First-principles data

Crystal & Space group & System & Method & Remark & log₁₀ c$_{eq}$ (dissolved Cl atoms per host atom, T = 100 °C) & log₁₀ c$_{eq}$ (dissolved Cl atoms per host atom, T = 400 °C) & log₁₀ c$_{eq}$ (dissolved Cl atoms per host atom, T = 800 °C) \\
\hline
Mo$_3$Si & Pm-3n & Cl$_\text{i}$ defect, p(HCl) = p(H$_2$) = 1 bar, assuming no compound formation & r2SCAN & not checked against measurements & -121.6 & -69.6 & -45.4 \\
CoSi & P2$_1$3 & Cl$_\text{i}$ defect, Cl$_2$ partial pressure of 1 bar, provided no compound precipitates & r2SCAN & not checked against measurements; the small cell strains the interstitial, raising its energy & -125.6 & -71.9 & -46.9 \\
Ta$_2$C & P-3m1 & Cl$_\text{i}$ defect, Cl on the C site with the host atom pushed off it, p(Cl$_2$) = 1 bar, assuming no compound formation & r2SCAN+rVV10 on rescaled r2SCAN geometries & not checked against measurements; the lowest interstitial has a host atom off its site, which may take a high barrier to reach; in the undisturbed crystal it would dissolve less, bind to vacancies more strongly and perhaps move faster & -65.5 & -38.2 & -25.5 \\